Computed values

According to transition-state theory on optB88-vdW//r2SCAN+rVV10, (diisopropylamino)silane adsorbed on a full inhibitor layer of aniline (bound by aniline → C6H6N* + ½ H2; 2.0 per nm²), less one molecule per cell, on clean (110) facet of W (1.48 nm² periodic slab model) (remark: not checked against measurements; with estimated vibrations) has a Arrhenius activation energy of molecular desorption (250 °C) of 3.13 eV, a log10 of the rate constant of molecular desorption in s⁻¹ (150 °C) of -18.6, a log10 of the rate constant of molecular desorption in s⁻¹ (250 °C) of -11.4 and a log10 of the rate constant of molecular desorption in s⁻¹ (350 °C) of -6.6.